We ran r2SCAN on the (010) surface of V11Cr (space group Cmmm) (6.3 Å film) and found that its work function is 4.92 eV.

When CsCl-type LiTl(110) (slab thickness = 21.7 Å) is calculated with r2SCAN, the work function is 3.51 eV.

When the (100) surface of VGe2 (space group I4/mmm) (9.7 Å film) is calculated with PBEsol, the work function is 4.76 eV.

We ran HSE06 on Sc4RhCu2Ga(10-10) (space group R-3m) (slab thickness = 4.0 Å) and found that its work function is 3.20 eV.

When a 2D form of ZrReS4 (space group C2/m) (1-layer slab) is calculated with r2SCAN, the work function is 5.82 eV.

When Sc2AsSb(110) (space group P4/mmm) (slab thickness = 14.0 Å) is calculated with WC, the work function is 4.45 eV.

When RuPt(11-20) (space group P-6m2) (slab thickness = 5.5 Å) is calculated with WC, the work function is 5.05 eV.

When PrRh2Si2(100) (space group I4/mmm) (slab thickness = 6.1 Å) is calculated with PBEsol+U, the work function is 4.00 eV.